First-principles data

K3P [P63/mmc]; r2SCAN; mean atomic volume 35.0 A^3/atom
monoclinic ordered AlTa0.5Nb0.5O4 [Cm, no. 8]; PET-OMat-S (machine-learned potential); mean atomic volume 12.2 A^3/atom